DFT results

RbCdBe2F8 in C2/m by r²SCAN shifted to the HSE06 gap → RI at 589 nm (along b) 1.43, index of refraction for a-polarized light (589 nm) 1.45, refractive index at 589 nm normal to the ab plane 2.00
Fr2SbCl5 in I4mm by r²SCAN+rVV10 shifted to the HSE06 gap → real part of the refractive index at 589 nm with the electric field perpendicular to c 1.90, refractive index at 589 nm for light polarized along c 1.77
rhombohedral Cs₃GaU₃S₈ in R3̄m by r²SCAN+rVV10 shifted to the HSE06 gap → real part of the refractive index at 589 nm with the electric field perpendicular to c 1.73, refractive index at 589 nm for light polarized along c 2.26
hexagonal CsGdTeS in P6̄m2 by r²SCAN+rVV10 shifted to the HSE06 gap → real part of the refractive index at 589 nm with the electric field perpendicular to c 2.76, refractive index at 589 nm for light polarized along c 2.52
Hg4SiSe6 in Cc by r²SCAN+rVV10 shifted to the HSE06 gap → index of refraction at 589 nm along a principal axis tilted 34° from a 3.12, RI at 589 nm (along b) 3.21, refractive index at 589 nm at 53° to the c axis 3.30
monoclinic Y₄N₂S₃ in C2/c by r²SCAN shifted to the HSE06 gap → index of refraction for a-polarized light (589 nm) 2.57, RI at 589 nm (along b) 2.61, refractive index at 589 nm normal to the ab plane 2.64
monoclinic Tl₄BiCl₇ in C2/m by r²SCAN+rVV10 shifted to the HSE06 gap → refractive index at 589 nm at 19° to the c axis 2.17, index of refraction at 589 nm along a principal axis tilted 33° from a 2.25, RI at 589 nm (along b) 2.36
C20H36N6NiS2 in P-1 by r²SCAN+rVV10 shifted to the HSE06 gap → refractive index for 589 nm light polarised at an angle of 51° to the b-axis 1.64, refractive index for 589 nm light polarised at an angle of 44° to the b-axis 1.72, refractive index at 589 nm at 31° to the c axis 1.93
orthorhombic Ni₅FeO₄(BO₃)₂ in Pmc2₁ by r²SCAN+U shifted to the HSE06 gap → index of refraction for a-polarized light (589 nm) 1.98, RI at 589 nm (along b) 2.72, refractive index at 589 nm for light polarized along c 2.17
monoclinic Ca₃Mn₂Si₄O₁₄ in C2/c by r²SCAN+U shifted to the HSE06 gap → principal refractive index at 589 nm (axis close to the bc-plane normal) 1.74, RI at 589 nm (along b) 1.77, refractive index at 589 nm at 6° to the c axis 1.82
triclinic LiCdBO₃ in P1̄ by r²SCAN shifted to the HSE06 gap → refractive index at 589 nm at 45° to the c axis 1.70, index of refraction at 589 nm along a principal axis tilted 23° from a 1.78, index of refraction at 589 nm for light polarized almost perpendicular to the ac-plane 1.78
monoclinic C₃H₃NO₂S₂ in P2₁/c by r²SCAN+rVV10 shifted to the HSE06 gap → index of refraction at 589 nm along a principal axis tilted 8° from a 1.75, RI at 589 nm (along b) 2.08, n (λ = 589 nm, E nearly ⊥ ab) 2.73
trigonal RbLiTcCl₆ in P3̄1c by r²SCAN+rVV10 shifted to the HSE06 gap → real part of the refractive index at 589 nm with the electric field perpendicular to c 1.87, refractive index at 589 nm for light polarized along c 1.85
Cs2CdTiS4 in Fddd by r²SCAN+rVV10 shifted to the HSE06 gap → index of refraction for a-polarized light (589 nm) 2.23, RI at 589 nm (along b) 2.14, refractive index at 589 nm for light polarized along c 2.12
LaTaRh2Sb2 in Pmn21 by r²SCAN shifted to the HSE06 gap → index of refraction for a-polarized light (589 nm) 4.61, RI at 589 nm (along b) 5.00, refractive index at 589 nm for light polarized along c 4.89
monoclinic Ag₂MgCl₆ in P2₁/c by r²SCAN+rVV10 shifted to the HSE06 gap → index of refraction at 589 nm along a principal axis tilted 16° from a 0.99, RI at 589 nm (along b) 2.06, refractive index at 589 nm at 42° to the c axis 2.26